{"compound": "CdCl2-type NiI2", "system": "sheet, 4-layer", "method": "rev-vdW-DF2", "remark": "not the ground state", "mean nearest-neighbour (NN) spacing [angstrom]": 2.721, "distance between the outermost atomic planes [angstrom]": 22.60, "avg. interlayer spacing [angstrom]": 6.524}
{"compound": "CaGe2", "space_group": "P-3m1", "system": "(11-20) surface, 6.1 Å film", "method": "PBE", "mean nearest-neighbour (NN) spacing [angstrom]": 2.780, "film thickness measured between the outermost atomic centers [angstrom]": 4.623, "shortest interatomic distance [angstrom]": 2.499}
{"compound": "CsCl", "system": "(001) film, thickness ≈ 14 Å, Ag substituted for the outermost Cs", "method": "PBEsol", "mean nearest-neighbour (NN) spacing [angstrom]": 2.783, "distance between the outermost atomic planes [angstrom]": 9.606, "shortest interatomic distance between a substituted site and the remainder of the film [angstrom]": 2.471}
{"compound": "ordered In0.5Ga0.25Al0.25N(11-20) surface", "space_group": "P3m1, no. 156", "system": "film thickness 6.7 Å", "method": "PBE", "mean nearest-neighbour (NN) spacing [angstrom]": 1.938, "film thickness measured between the outermost atomic centers [angstrom]": 5.415, "shortest interatomic distance [angstrom]": 1.813}
{"compound": "MoSSe", "space_group": "Cm, no. 8", "system": "sheet, layer number N = 1", "method": "PBE+D3(BJ)", "mean nearest-neighbour (NN) spacing [angstrom]": 2.442, "distance between the outermost atomic planes [angstrom]": 3.532, "length of lattice vector a [angstrom]": 3.216, "unit-cell edge length b [angstrom]": 11.12}
{"compound": "MgW", "system": "(100) film, about 12 Å thick, with Li for the outermost Mg", "method": "PBE", "mean nearest-neighbour (NN) spacing [angstrom]": 2.672, "distance between the outermost atomic planes [angstrom]": 10.33, "shortest interatomic distance between a substituted site and the remainder of the film [angstrom]": 2.771}
{"compound": "HfNi2Sb", "space_group": "P63/mmc", "system": "(10-10) surface, 10.8 Å film", "method": "r2SCAN", "mean nearest-neighbour (NN) spacing [angstrom]": 2.483, "film thickness measured between the outermost atomic centers [angstrom]": 9.273, "shortest interatomic distance [angstrom]": 2.333}
{"compound": "PdNiGe(100) surface", "space_group": "P4/nmm, no. 129", "system": "film thickness 9.0 Å", "method": "PBEsol", "mean nearest-neighbour (NN) spacing [angstrom]": 2.379, "film thickness measured between the outermost atomic centers [angstrom]": 7.270, "shortest interatomic distance [angstrom]": 2.323}
{"compound": "BaSrPI(11-20) surface", "space_group": "R3m, no. 160", "system": "film thickness 9.2 Å", "method": "PBEsol", "mean nearest-neighbour (NN) spacing [angstrom]": 3.032, "film thickness measured between the outermost atomic centers [angstrom]": 6.840, "shortest interatomic distance [angstrom]": 2.891}
{"compound": "WNi", "space_group": "P4/mmm", "system": "(110) surface, 3.7 Å film", "method": "r2SCAN", "mean nearest-neighbour (NN) spacing [angstrom]": 2.445, "film thickness measured between the outermost atomic centers [angstrom]": 1.661, "shortest interatomic distance [angstrom]": 2.432}
{"compound": "PdSeS(100) surface", "space_group": "P212121, no. 19", "system": "film thickness 8.4 Å", "method": "PBEsol", "mean nearest-neighbour (NN) spacing [angstrom]": 2.264, "film thickness measured between the outermost atomic centers [angstrom]": 6.774, "shortest interatomic distance [angstrom]": 2.209}
{"compound": "Ca3Hg2", "space_group": "P4/mbm", "system": "(100) surface, 16.7 Å film", "method": "PBEsol", "mean nearest-neighbour (NN) spacing [angstrom]": 3.142, "film thickness measured between the outermost atomic centers [angstrom]": 14.99, "shortest interatomic distance [angstrom]": 3.054}